Simulation summary

Formula	Space group	Theory	Computed TB-mBJ bandgap [eV]
Hf3Ni4As4	Pm, #6	mBJ	0.00
Sr2CdAs2	Cmc21, #36	mBJ	1.38